Relaxed structures from a DFT study of Zn on Al's site in LaAlO3 (R-3c)

They can include metastable forms and reference structures, such as a clean host or a free molecule. Learned potentials proposed many of the starting structures, and made any amorphous part.

A periodic cell (Al31La32O96Zn, charge +1, net moment 2 μB), relaxed in HSE06:
160
Lattice="0 0 -13.0697 0 -12.3752 4.3566 -10.7172 6.1876 4.3566" pbc="T T T"
O -1.423 -0.608 -11.965
Al -0.004 -6.186 -10.886
O -0.188 -4.659 -9.772
La -2.677 -4.636 -9.8
O -1.264 -2.184 -9.81
O -2.861 -0.008 -9.798
La -0.079 -0.008 -9.827
Al 0.001 -12.37 -8.71
Al -0.003 -3.095 -8.714
Al -2.697 1.543 -8.713
O -7.843 3.113 -7.653
O -1.445 -8.66 -7.627
O -4.11 -8.337 -7.623
La -5.361 -6.184 -7.617
O -2.486 -6.171 -7.648
O -4.1 -4.004 -7.626
O -6.781 -3.712 -7.609
O -1.42 -3.686 -7.601
La -2.715 -1.564 -7.627
La -8.03 -1.544 -7.616
O -5.192 -1.536 -7.64
O -6.802 0.629 -7.611
O -1.482 0.593 -7.601
O -9.474 0.95 -7.606
O -4.134 0.943 -7.63
O -9.463 5.272 -7.61
Al -0.039 -9.268 -6.554
Al -8.04 -4.642 -6.53
Al -2.68 -4.639 -6.537
Al -0.064 -0.084 -6.513
Al -5.369 0.001 -6.539
Al -8.044 4.609 -6.542
O -3.936 -9.908 -5.46
La -2.702 -7.729 -5.46
O -3.938 -5.599 -5.487
O -6.614 -0.931 -5.454
O -9.289 -0.635 -5.454
O -3.93 -0.623 -5.463
La -2.725 1.547 -5.461
O -9.296 3.667 -5.479
O -1.266 -10.213 -5.446
O -5.549 -7.751 -5.409
O -0.201 -7.731 -5.446
O -6.623 -5.281 -5.446
O -1.257 -5.264 -5.447
O -8.218 -3.108 -5.428
La -5.363 -3.099 -5.445
O -2.873 -3.112 -5.421
O -1.259 -0.963 -5.441
La -8.037 1.529 -5.448
O -5.53 1.543 -5.436
Al -5.359 -6.178 -4.355
Al -0.002 -6.175 -4.363
Al -2.686 -1.551 -4.352
Al -8.039 -1.546 -4.357
La -5.358 -9.278 -3.276
O -2.524 -9.272 -3.278
La -0.054 -9.185 -3.293
O -4.11 -7.094 -3.257
O -1.422 -6.81 -3.263
O -10.544 -4.629 -3.274
La -8.036 -4.621 -3.258
O -5.135 -4.606 -3.341
La -2.672 -4.639 -3.273
O -6.787 -2.454 -3.266
O -1.429 -2.468 -3.25
O -9.475 -2.163 -3.26
O -4.109 -2.131 -3.261
La -10.715 0.009 -3.271
O -7.871 0.012 -3.285
La -5.364 0.003 -3.269
O -2.494 0.005 -3.285
O -9.462 2.194 -3.253
O -4.099 2.171 -3.275
O -6.777 2.471 -3.254
La -8.031 4.587 -3.253
O -10.518 4.68 -3.317
O -6.794 -6.758 -3.208
Al -2.687 -7.729 -2.177
Al -5.331 -3.091 -2.202
Al -8.038 1.538 -2.174
Al -2.676 1.538 -2.193
O -6.508 -4.072 -1.181
O -0.147 -10.849 -1.124
O -3.936 -8.665 -1.097
O -6.623 -8.355 -1.08
O -1.248 -8.367 -1.104
La -5.335 -6.189 -1.095
O -2.847 -6.2 -1.073
La -0.004 -6.172 -1.082
O -1.232 -4.034 -1.082
O -9.324 -3.666 -1.091
O -3.885 -3.713 -1.122
O -5.534 -1.561 -1.066
La -8.022 -1.534 -1.087
La -2.678 -1.545 -1.097
O -0.175 -1.55 -1.073
O -9.297 0.612 -1.102
O -3.932 0.617 -1.103
O -6.613 0.902 -1.099
La -10.711 3.071 -1.072
O -8.203 3.07 -1.062
La -5.353 3.08 -1.087
O -8.364 -6.259 -1.001
Al -5.359 -9.28 0
Zn -8.026 -4.622 0.004
Al -2.675 -4.638 -0.003
Al -5.357 0.002 -0.003
Al -8.04 4.635 0.006
O -1.408 -9.931 1.037
O -5.172 -7.732 1.086
La -2.672 -7.739 1.086
O -1.44 -5.559 1.106
O -4.129 -5.25 1.078
La -5.336 -3.083 1.073
O -2.509 -3.084 1.075
La -0.008 -3.096 1.089
O -7.776 -3.012 1.077
O -9.462 -0.903 1.089
O -4.104 -0.911 1.089
O -6.781 -0.584 1.118
La -2.697 1.548 1.077
O -10.542 1.56 1.073
La -8.036 1.558 1.095
O -5.179 1.567 1.061
O -6.789 3.73 1.109
O -9.461 4.023 1.111
La -10.709 6.17 1.119
O -6.833 -5.636 1.163
O -9.606 -5.105 1.345
Al -5.331 -6.204 2.2
Al -8.041 -1.517 2.201
Al -2.691 -1.55 2.173
Al -10.715 3.091 2.187
Al -5.364 3.094 2.179
O -9.294 -2.484 3.249
O -1.25 -11.453 3.259
O -2.844 -9.286 3.251
O -6.595 -7.135 3.277
O -1.242 -7.135 3.258
O -9.304 -6.853 3.269
O -3.912 -6.811 3.256
O -5.531 -4.655 3.281
La -8.02 -4.644 3.296
O -3.942 -2.478 3.254
O -6.62 -2.171 3.277
O -8.231 -0.007 3.295
La -5.362 0.001 3.266
O -6.611 2.145 3.254
O -9.286 2.466 3.265
La -8.04 4.643 3.268
Al -2.674 -7.73 4.347
Al -10.699 -3.06 4.356
Al -5.362 -3.094 4.354
Al -8.04 1.549 4.358
O -7.869 -6.175 5.428
O -9.467 -4.011 5.441
O -10.543 -1.531 5.429
O -9.298 -5.574 7.614
La -10.714 -3.096 7.623

A periodic cell (Al31La32O96Zn, charge +1, net moment 2 μB), relaxed in HSE06:
160
Lattice="0 0 -13.0697 0 -12.3752 4.3566 -10.7172 6.1876 4.3566" pbc="T T T"
Al -0.001 0.002 -13.067
O -1.417 -0.615 -11.961
Al -0.01 -6.188 -10.882
O -0.206 -4.665 -9.773
La -2.675 -4.622 -9.789
O -1.264 -2.178 -9.8
La -5.36 0.013 -9.798
O -2.863 0.002 -9.803
La -0.052 0.002 -9.827
La -8.042 4.644 -9.788
Al -2.67 -7.731 -8.715
Al -5.356 -3.085 -8.702
Al -0.01 -3.104 -8.72
Al -2.691 1.545 -8.713
O -1.438 -8.667 -7.634
O -4.091 -8.335 -7.613
La -5.351 -6.167 -7.594
O -2.482 -6.172 -7.633
La 0.001 -6.183 -7.625
O -4.093 -4.003 -7.62
O -6.775 -3.714 -7.599
O -1.417 -3.69 -7.596
La -2.71 -1.557 -7.624
La -8.031 -1.541 -7.612
O -5.178 -1.541 -7.609
O -6.789 0.627 -7.629
O -1.47 0.592 -7.608
O -9.474 0.943 -7.604
O -4.122 0.938 -7.621
O -7.836 3.105 -7.645
La -5.36 3.09 -7.632
O -9.461 5.26 -7.627
Al -0.027 -9.264 -6.549
Al -8.039 -4.641 -6.523
Al -2.678 -4.634 -6.529
Al -0.06 -0.081 -6.511
Al -5.362 -0.002 -6.531
Al -8.052 4.611 -6.528
O -1.277 -10.208 -5.453
La -2.697 -7.73 -5.458
O -0.219 -7.708 -5.455
O -3.947 -5.588 -5.479
O -9.288 -0.627 -5.453
La -8.036 1.518 -5.456
La -2.716 1.544 -5.465
O -9.306 3.637 -5.485
O -3.951 -9.904 -5.442
O -5.556 -7.741 -5.428
O -6.625 -5.276 -5.434
O -1.265 -5.247 -5.428
La -10.71 -3.095 -5.435
O -8.218 -3.106 -5.426
La -5.366 -3.097 -5.433
O -2.876 -3.102 -5.423
La -0.005 -3.117 -5.427
O -1.265 -0.952 -5.44
O -6.616 -0.933 -5.441
O -3.931 -0.614 -5.441
O -5.535 1.539 -5.442
Al -5.364 -6.181 -4.352
Al -0.005 -6.172 -4.361
Al -5.349 3.086 -4.356
Al -8.045 -1.552 -4.347
Al -2.688 -1.551 -4.347
O -2.509 -9.275 -3.275
La -0.038 -9.191 -3.305
O -4.109 -7.103 -3.263
O -1.417 -6.809 -3.253
O -10.541 -4.638 -3.276
O -5.145 -4.624 -3.307
La -2.672 -4.638 -3.264
O -1.424 -2.478 -3.26
O -9.487 -2.151 -3.279
O -4.117 -2.143 -3.258
O -7.865 0.001 -3.27
La -5.366 -0.005 -3.267
O -2.487 -0.012 -3.265
O -9.454 2.187 -3.263
O -4.089 2.152 -3.289
La -8.07 4.533 -3.293
O -10.521 4.669 -3.31
O -6.789 -6.777 -3.214
La -8.047 -4.636 -3.235
O -6.801 -2.483 -3.239
O -6.765 2.457 -3.246
Al -2.68 -7.734 -2.179
Al -5.332 -3.1 -2.178
Al 0 -3.098 -2.165
Al -8.039 1.531 -2.17
Al -2.674 1.531 -2.192
O -0.14 -10.839 -1.133
O -3.937 -8.671 -1.108
O -6.619 -8.371 -1.07
O -1.253 -8.364 -1.09
La -5.327 -6.221 -1.117
O -2.856 -6.199 -1.078
La 0 -6.176 -1.083
O -6.484 -4.1 -1.105
O -1.237 -4.034 -1.079
O -3.876 -3.699 -1.117
O -9.358 -3.644 -1.109
O -5.546 -1.56 -1.06
La -8.04 -1.548 -1.074
La -2.679 -1.543 -1.091
O -0.187 -1.543 -1.085
O -9.301 0.62 -1.101
O -3.945 0.626 -1.107
O -6.619 0.914 -1.083
O -8.215 3.083 -1.075
La -5.337 3.055 -1.102
O -8.328 -6.296 -1.011
Zn -8.044 -4.623 0.008
Al -2.68 -4.636 -0.001
Al -5.359 0.007 0.004
Al -8.076 4.639 0.007
O -1.402 -9.947 1.037
O -6.747 3.765 1.028
La -2.652 -7.752 1.08
O -5.132 -7.748 1.097
O -1.449 -5.566 1.104
O -4.151 -5.242 1.064
La -5.343 -3.05 1.091
O -2.509 -3.09 1.091
La -0.009 -3.097 1.091
O -7.766 -3.014 1.137
O -9.454 -0.908 1.077
O -4.095 -0.907 1.084
O -6.766 -0.57 1.133
La -2.685 1.548 1.086
O -10.532 1.556 1.085
La -8.034 1.557 1.092
O -5.166 1.577 1.062
O -9.45 4.016 1.124
La -10.714 6.174 1.123
O -6.869 -5.735 1.32
O -9.596 -5.119 1.329
Al -5.27 -6.196 2.199
Al -8.028 -1.521 2.204
Al -2.684 -1.544 2.18
O -2.852 -9.283 3.241
O -6.63 -7.086 3.208
O -6.634 2.173 3.221
O -1.258 -11.448 3.27
O -1.249 -7.135 3.262
O -9.32 -6.846 3.286
O -3.919 -6.806 3.281
La -8.03 -4.612 3.31
O -5.515 -4.64 3.288
O -9.299 -2.46 3.267
O -3.939 -2.459 3.267
O -6.614 -2.141 3.32
O -8.237 0.008 3.284
O -9.299 2.477 3.283
Al -10.699 -3.059 4.36
Al -8.046 1.554 4.354
O -7.858 -6.177 5.428
O -9.462 -4.011 5.441
O -10.55 -1.537 5.443
Al -5.355 -9.269 6.523
O -9.3 -5.575 7.612

A periodic cell (Al31La32O96Zn, net moment 1 μB), relaxed in HSE06:
160
Lattice="0 0 -13.0697 0 -12.3752 4.3566 -10.7172 6.1876 4.3566" pbc="T T T"
Al -2.676 -1.552 -10.888
O -1.208 -2.132 -9.852
La -2.677 -4.647 -9.768
O -0.171 -4.638 -9.822
O -3.901 -2.482 -9.751
O -2.849 0.007 -9.816
O -6.603 2.159 -9.792
Al -2.679 1.539 -8.713
Al -10.712 6.185 -8.713
O -1.416 -3.635 -7.718
O -1.43 -8.727 -7.642
O -2.484 -6.306 -7.63
La -0.012 -6.182 -7.609
O -4.27 -4.088 -7.608
O -5.192 -1.557 -7.595
La -2.68 -1.554 -7.61
O -6.793 0.614 -7.627
O -1.442 0.611 -7.619
O -4.122 0.924 -7.645
O -7.851 3.084 -7.61
La -5.375 3.065 -7.642
O -9.488 5.229 -7.616
Zn -2.666 -4.639 -6.533
Al -5.363 0.011 -6.534
Al -0.001 0.001 -6.536
Al -8.044 4.64 -6.532
La -2.618 -7.799 -5.487
O -5.578 -7.738 -5.454
O -0.153 -7.739 -5.468
O -6.558 -5.231 -5.489
O -8.202 -3.085 -5.454
La -0.005 -3.098 -5.456
O -9.284 -0.615 -5.452
O -5.546 1.582 -5.482
La 0 -12.371 -5.447
O -1.243 -10.197 -5.428
O -3.927 -9.896 -5.447
O -9.253 -5.563 -5.411
O -1.112 -5.242 -5.408
La -5.367 -3.052 -5.446
O -2.927 -3.014 -5.388
O -6.607 -0.904 -5.425
O -1.245 -0.919 -5.435
O -3.935 -0.563 -5.428
La -8.044 1.54 -5.444
O -9.263 3.706 -5.426
O -3.861 -5.723 -5.215
Al -8.045 -1.541 -4.354
Al -10.703 3.11 -4.376
Al -5.453 -6.191 -4.342
Al -2.689 -1.52 -4.335
O -2.507 -9.286 -3.26
O -4.108 -7.088 -3.319
O -6.819 -6.802 -3.281
O -1.431 -6.823 -3.284
La -8.049 -4.62 -3.258
O -5.209 -4.639 -3.253
La -2.656 -4.621 -3.263
O -6.802 -2.468 -3.254
O -1.43 -2.478 -3.254
O -9.477 -2.181 -3.29
O -7.873 -0.005 -3.256
La -5.368 0.011 -3.263
O -2.49 0.003 -3.252
La -0.001 -0.008 -3.27
O -9.482 2.151 -3.253
O -4.111 2.162 -3.298
O -6.799 2.468 -3.294
La -8.042 4.637 -3.271
O -10.522 4.655 -3.271
O -10.529 -4.669 -3.242
O -4.127 -2.13 -3.24
Al -2.644 -7.731 -2.181
Al -10.705 -3.108 -2.187
Al -5.361 -3.085 -2.173
Al -8.035 1.546 -2.176
La -2.679 -10.817 -1.094
O -0.178 -10.818 -1.102
O -3.947 -8.615 -1.132
O -6.604 -8.319 -1.093
O -1.243 -8.346 -1.09
O -8.224 -6.175 -1.106
La -5.363 -6.166 -1.069
O -2.85 -6.174 -1.117
O -6.602 -4.011 -1.066
O -1.242 -4.002 -1.059
O -9.275 -3.705 -1.094
O -3.922 -3.707 -1.094
La -8.031 -1.548 -1.085
O -5.539 -1.542 -1.08
La -2.678 -1.549 -1.086
O -0.164 -1.529 -1.11
O -3.913 0.621 -1.077
O -6.577 0.946 -1.108
O -8.21 3.106 -1.111
La -5.364 3.09 -1.098
O -9.222 0.611 -1.038
Al -5.37 -9.269 -0.017
Al -0.003 -9.284 0.005
Al -8.04 -4.642 0.001
Al -2.682 -4.64 0.004
Al -10.687 -0.007 0.019
Al -5.362 -0.003 0.001
Al -8.046 4.635 -0.005
O -1.455 -0.624 1.048
O -1.448 -9.893 1.067
O -5.182 -7.748 1.097
La -2.68 -7.728 1.091
O -6.796 -5.595 1.073
O -1.442 -5.58 1.091
O -9.476 -5.255 1.078
O -4.123 -5.277 1.06
La -10.71 -3.102 1.092
O -7.86 -3.108 1.108
La -5.357 -3.096 1.094
O -2.522 -3.109 1.111
La -0.013 -3.099 1.093
O -9.479 -0.959 1.105
O -4.125 -0.943 1.108
O -6.81 -0.618 1.068
O -10.522 1.524 1.149
La -8.036 1.545 1.088
O -5.189 1.526 1.103
La -2.687 1.524 1.077
O -6.799 3.695 1.081
O -9.473 4.006 1.072
Al -2.674 -10.825 2.169
Al -5.362 -6.188 2.17
Al -0.003 -6.19 2.178
Al -8.037 -1.548 2.18
Al -10.712 3.094 2.185
Al -5.367 3.087 2.174
O -2.87 -9.279 3.239
O -5.556 -4.626 3.223
O -1.227 -11.423 3.26
O -6.601 -7.106 3.285
O -1.245 -7.129 3.261
O -9.283 -6.794 3.266
O -3.93 -6.798 3.258
La -8.047 -4.641 3.266
O -9.272 -2.477 3.294
O -6.586 -2.136 3.251
La -10.713 0.007 3.273
O -8.221 0.008 3.257
La -5.354 -0.001 3.264
O -9.279 2.494 3.28
La -8.062 4.629 3.259
Al -2.681 -7.769 4.339
Al -5.392 -3.097 4.356
Al -8.041 1.546 4.357
O -4.128 -8.389 5.422
La -5.381 -6.224 5.413
O -6.872 -3.695 5.386
O -10.541 -1.552 5.45
La -8.05 -1.539 5.443
O -9.475 0.921 5.431
O -7.873 -6.203 5.458
O -9.507 -4.044 5.469
Al -8.041 -4.636 6.528
La -10.709 -3.092 7.619

A periodic cell (Al31La32O96Zn, net moment 1 μB), relaxed in HSE06:
160
Lattice="0 0 -13.0697 0 -12.3752 4.3566 -10.7172 6.1876 4.3566" pbc="T T T"
Al -0.005 -6.185 -10.884
O -1.246 -7.119 -9.789
La -2.69 -4.628 -9.787
O -0.173 -4.629 -9.81
O -3.92 -2.454 -9.783
O -1.226 -2.147 -9.823
O -2.846 0.015 -9.822
O -6.596 2.173 -9.783
Al -2.68 1.547 -8.713
Al -8.039 1.553 -8.709
O -4.252 -4.051 -7.682
O -1.451 -3.646 -7.695
O -1.439 -8.694 -7.628
O -2.443 -6.249 -7.626
O -5.203 -1.551 -7.604
La -2.702 -1.536 -7.624
O -6.803 0.611 -7.62
O -1.443 0.604 -7.619
O -4.122 0.915 -7.65
O -7.853 3.083 -7.599
La -5.36 3.087 -7.624
O -9.488 5.232 -7.62
Al -5.357 -9.278 -6.533
Zn -2.68 -4.641 -6.534
Al -5.365 0.005 -6.536
Al -0.003 -0.004 -6.535
Al -8.039 4.641 -6.534
O -0.157 -7.731 -5.464
O -6.589 -5.241 -5.468
O -8.207 -3.081 -5.461
La -5.377 -3.089 -5.468
O -5.533 1.567 -5.471
La 0 -12.368 -5.445
O -1.238 -10.196 -5.419
O -3.917 -9.886 -5.45
O -5.545 -7.73 -5.45
La -2.658 -7.745 -5.445
O -9.27 -5.559 -5.413
O -3.909 -5.635 -5.374
O -1.108 -5.231 -5.387
La -10.712 -3.091 -5.446
O -2.917 -3.032 -5.443
O -6.602 -0.911 -5.423
O -1.241 -0.923 -5.427
O -9.282 -0.609 -5.446
O -3.921 -0.587 -5.44
La -8.033 1.541 -5.447
O -9.26 3.711 -5.422
Al -8.039 -1.547 -4.356
Al -10.689 3.106 -4.373
Al -5.359 3.095 -4.356
Al -5.388 -6.2 -4.339
Al -2.674 -1.518 -4.336
La -0.003 -9.288 -3.263
O -6.817 -6.804 -3.29
O -1.44 -6.828 -3.286
O -5.187 -4.652 -3.259
La -2.67 -4.653 -3.282
La -8.045 -4.634 -3.265
O -6.795 -2.485 -3.266
O -1.434 -2.504 -3.274
O -9.475 -2.183 -3.289
O -4.114 -2.163 -3.28
O -7.87 -0.012 -3.251
La -5.365 -0.002 -3.266
O -4.128 2.139 -3.264
O -6.808 2.465 -3.299
O -10.532 4.637 -3.262
La -8.035 4.64 -3.268
O -2.513 -9.297 -3.246
O -4.134 -7.134 -3.246
O -10.544 -4.661 -3.241
La -10.701 -0.005 -3.244
O -2.493 -0.011 -3.242
O -9.489 2.148 -3.244
Al -2.677 -7.736 -2.174
Al -10.712 -3.099 -2.176
Al -5.355 -3.096 -2.184
Al -8.027 1.543 -2.172
Al -2.68 1.547 -2.178
La -2.677 -10.817 -1.087
O -0.174 -10.819 -1.104
O -3.912 -8.651 -1.058
O -6.589 -8.326 -1.093
O -1.237 -8.344 -1.094
O -8.224 -6.176 -1.113
La -5.352 -6.182 -1.086
O -2.841 -6.175 -1.107
La -0.001 -6.185 -1.084
O -6.598 -4.014 -1.075
O -1.239 -4.004 -1.06
O -9.274 -3.705 -1.092
O -3.919 -3.706 -1.098
La -8.026 -1.555 -1.084
La -2.679 -1.554 -1.086
O -5.525 -1.538 -1.107
O -0.177 -1.526 -1.118
O -3.903 0.62 -1.063
O -6.567 0.949 -1.111
La -10.703 3.092 -1.082
O -8.197 3.106 -1.106
O -9.213 0.611 -1.034
Al -0.007 -9.283 0.005
Al -8.038 -4.647 -0.003
Al -2.68 -4.641 0
Al -10.681 -0.008 0.024
Al -5.353 0.001 -0.004
Al -0.001 -0.001 0
Al -8.039 4.641 0
O -1.457 -9.902 1.064
O -5.183 -7.755 1.119
La -2.681 -7.728 1.087
O -6.801 -5.604 1.066
O -1.44 -5.575 1.099
O -9.481 -5.267 1.071
O -4.121 -5.278 1.06
O -7.859 -3.115 1.11
La -5.359 -3.097 1.085
O -2.519 -3.106 1.108
La -0.008 -3.099 1.087
O -9.479 -0.968 1.104
O -4.123 -0.937 1.095
O -6.805 -0.624 1.056
O -1.448 -0.63 1.059
La -8.027 1.549 1.096
O -5.186 1.537 1.105
La -2.683 1.536 1.088
O -6.795 3.705 1.093
O -9.475 4.004 1.068
La -10.712 6.183 1.092
O -10.504 1.514 1.164
Al -5.366 -6.184 2.172
Al -8.039 -1.547 2.179
Al -2.683 -1.545 2.175
Al -10.711 3.09 2.186
O -2.867 -9.271 3.243
O -5.573 -4.608 3.194
O -8.218 0.021 3.247
O -1.232 -11.42 3.265
La -5.365 -9.277 3.265
O -6.602 -7.097 3.289
O -9.283 -6.799 3.264
O -3.926 -6.777 3.275
La -8.05 -4.642 3.261
O -9.272 -2.47 3.301
O -6.598 -2.126 3.253
La -5.357 0.007 3.264
O -9.276 2.51 3.291
La -8.042 4.642 3.269
Al -2.686 -7.763 4.337
Al -5.396 -3.086 4.334
O -4.119 -8.359 5.428
La -5.374 -6.186 5.44
O -6.864 -3.705 5.391
La -8.051 -1.539 5.442
O -9.479 0.92 5.432
O -7.88 -6.2 5.463
O -9.51 -4.042 5.468
O -10.552 -1.556 5.464
Al -8.05 -4.637 6.53

A periodic cell (Al31La32O96Zn, charge -1), relaxed in HSE06:
160
Lattice="0 0 -13.0697 0 -12.3752 4.3566 -10.7172 6.1876 4.3566" pbc="T T T"
O -1.214 -2.139 -9.852
O -0.182 -4.652 -9.803
La -2.68 -4.641 -9.758
O -3.918 -2.475 -9.804
La -5.351 0.002 -9.801
O -2.859 0.001 -9.803
Al -2.68 1.547 -8.713
O -2.44 -6.282 -7.69
O -4.227 -4.027 -7.683
O -1.38 -3.608 -7.689
O -1.424 -8.718 -7.645
La -5.345 -6.179 -7.609
La -0.015 -6.179 -7.609
La -2.681 -1.563 -7.609
O -5.179 -1.536 -7.621
O -6.796 0.613 -7.624
O -1.436 0.616 -7.62
O -9.468 0.939 -7.62
O -4.117 0.937 -7.629
O -7.839 3.096 -7.626
La -5.359 3.087 -7.622
O -9.482 5.239 -7.622
Zn -2.68 -4.641 -6.535
Al -5.362 0.006 -6.532
Al -8.039 4.641 -6.535
La -2.679 -7.719 -5.461
O -6.614 -5.253 -5.455
La -5.345 -3.103 -5.461
La -0.015 -3.102 -5.461
O -1.24 -0.928 -5.45
O -9.284 -0.62 -5.452
O -5.561 1.56 -5.454
La -0.002 -12.369 -5.448
O -1.243 -10.219 -5.441
O -3.925 -9.898 -5.45
O -5.582 -7.771 -5.42
O -0.181 -7.745 -5.449
O -3.98 -5.674 -5.381
O -9.284 -5.579 -5.442
O -1.133 -5.255 -5.387
O -8.226 -3.097 -5.44
O -2.92 -2.999 -5.38
O -6.607 -0.935 -5.445
O -3.936 -0.564 -5.425
La -8.041 1.538 -5.444
O -9.265 3.689 -5.45
Al -8.039 -1.547 -4.357
Al -10.696 3.113 -4.376
Al -5.359 3.094 -4.356
Al -5.382 -6.207 -4.337
Al -2.686 -1.518 -4.337
O -2.501 -9.283 -3.267
La -0.01 -9.283 -3.269
O -6.812 -6.784 -3.264
O -1.443 -6.807 -3.266
O -10.517 -4.654 -3.259
La -8.036 -4.632 -3.269
O -5.179 -4.629 -3.267
La -2.681 -4.64 -3.311
O -6.794 -2.474 -3.261
O -1.425 -2.482 -3.261
O -9.471 -2.159 -3.268
O -7.852 0.003 -3.273
La -5.366 0.002 -3.266
O -2.474 0.01 -3.264
O -4.122 2.146 -3.264
O -9.464 2.159 -3.259
O -6.794 2.485 -3.272
O -10.496 4.677 -3.294
O -4.146 -7.142 -3.218
O -4.118 -2.12 -3.222
Al -2.684 -7.737 -2.174
Al -10.716 -3.1 -2.181
Al -5.36 -3.09 -2.174
Al -8.032 1.545 -2.176
Al -2.68 1.547 -2.178
La -2.676 -10.822 -1.089
O -0.187 -10.828 -1.084
O -3.913 -8.679 -1.068
O -1.24 -8.351 -1.098
O -6.596 -8.333 -1.092
O -8.239 -6.191 -1.087
La -5.351 -6.183 -1.089
O -2.856 -6.191 -1.083
La -0.01 -6.184 -1.089
O -6.609 -4.033 -1.093
O -1.248 -4.022 -1.084
O -9.281 -3.707 -1.09
O -3.931 -3.714 -1.089
La -8.035 -1.554 -1.089
O -5.557 -1.555 -1.067
La -2.679 -1.557 -1.089
O -0.186 -1.543 -1.092
O -9.234 0.595 -1.063
O -3.916 0.596 -1.087
O -6.583 0.94 -1.103
O -8.221 3.094 -1.088
Al -0.001 -9.281 -0.001
Al -8.038 -4.641 -0.001
Al -2.68 -4.641 0
Al -10.69 -0.01 0.019
Al -5.359 -0.001 0.001
Al -0.001 -0.001 -0.001
Al -8.039 4.641 0
O -1.445 -9.878 1.087
La -8.032 -7.734 1.089
O -5.175 -7.739 1.092
La -2.681 -7.725 1.089
O -6.795 -5.589 1.073
O -1.43 -5.568 1.088
O -4.112 -5.26 1.083
O -9.469 -5.23 1.098
O -7.837 -3.092 1.086
La -5.351 -3.098 1.089
O -2.504 -3.09 1.083
La -0.009 -3.099 1.088
O -9.478 -0.957 1.098
O -4.12 -0.931 1.098
O -6.803 -0.598 1.088
O -1.448 -0.603 1.068
O -10.5 1.532 1.133
O -5.173 1.547 1.084
La -2.684 1.54 1.089
La -8.034 1.551 1.091
O -6.794 3.704 1.089
O -9.468 4.026 1.091
La -10.712 6.181 1.087
Al -10.714 -6.183 2.175
Al -5.363 -6.186 2.174
Al -0.001 -6.192 2.174
Al -8.039 -1.547 2.178
Al -2.677 -1.545 2.174
Al -10.715 3.092 2.182
Al -5.364 3.088 2.181
O -1.243 -7.161 3.222
O -5.578 -4.626 3.223
O -1.239 -11.428 3.264
La -5.365 -9.275 3.269
O -2.887 -9.292 3.264
O -6.61 -7.12 3.265
O -9.284 -6.798 3.268
O -3.935 -6.8 3.261
La -8.044 -4.645 3.265
O -9.275 -2.496 3.269
O -6.6 -2.138 3.258
O -8.241 -0.002 3.27
O -6.609 2.136 3.258
O -9.283 2.494 3.284
La -8.046 4.64 3.268
Al -2.675 -7.764 4.337
Al -5.388 -3.084 4.337
Al -8.04 1.547 4.357
O -4.12 -8.353 5.45
O -7.856 -6.188 5.444
O -6.844 -3.689 5.42
O -10.521 -1.539 5.424
La -8.043 -1.54 5.445
O -9.495 -4.035 5.459
Al -8.045 -4.64 6.532
La -10.712 -3.097 7.622
